DFT results

compound, space group, case, functional, remark, result
Mg3Au4Zn intermetallic, "P4/mmm, no. 123", -, DFT-r2SCAN, -, density of states within about 0.2 eV of the Fermi level 0.263 states/eV per atom
Mg2Zn2Se3Te, Cm, -, PET-OMAD-S (machine-learned potential), without LO-TO splitting, top optical phonon 297 cm⁻¹
zirconium diselenide (ZrSe2), "R-3m, no. 166", -, vdW-DF3-opt1, -, lowest optical phonon at the zone centre (negative if imaginary) 105.6 cm⁻¹
potassium rhodium selenide (KRhSe2), "R-3m, no. 166", -, DFT (LDA), -, energy of formation -0.77 eV per atom
VPtAl2 intermetallic, "P4/mmm, no. 123", -, DFT-r2SCAN, -, volume 14.2 Å³ per atom
antiperovskite lithium oxybromide, "Pm-3m, no. 221", -, HSE06@PBE, -, calculated band gap 5.99 eV
lithium silver aluminum sulfide (LiAgAl2S4), "I-4, no. 82", -, DFT-PBEsol, -, volume 20.1 Å³ per atom
MgCd2Zn2O5, R3m, -2% biaxial strain in the (10-10) plane, DFT-HSE06, -, strain normal to the (10-10) plane 2.317 %
Zr2MoIn, P4/mmm, -, PBEsol+DMFT, -, largest lasting moment of a d shell in the paramagnet 0.086 μB; largest instantaneous moment of a d shell 1.696 μB; mass enhancement of the quasiparticles 1.042
Ga3InSeTe3, "P3m1, no. 156", +0.75% biaxial strain in the (0001) plane, PET-OMat-S+D3(BJ) (machine-learned potential), -, "energy relative to the unstrained cell 0.865 meV/atom; mean in-plane stress, positive in tension 0.610 GPa"
Be5STe4, "Imm2, no. 44", -, DFT-HSE06, -, calculated smallest direct gap 2.362 eV
Al4Se3S3, Cm, +1% uniaxial strain along [001], rVV10, -, "energy relative to the unstrained cell 0.615 meV/atom; uniaxial stress, positive in tension 0.900 GPa"
beryllium silver tin selenide (BeAg2SnSe4), "I-42m, no. 121", -, DFT-r2SCAN, -, volume 24.5 Å³ per atom
Bi2OSe2, "C2/m, no. 12", -, HSE06+D3(BJ), -, bulk modulus 36 GPa
Hf3Zr, P-6m2, -, DFT-HSE06, -, lowest optical phonon at the zone centre (negative if imaginary) 65.49 cm⁻¹
thallium scandium fluoride (TlScF6), "R-3, no. 148", +3.6% uniaxial strain along [0001], DFT-PBEsol, doubtful: two programs disagree under PBEsol, volume 16.1 Å³ per atom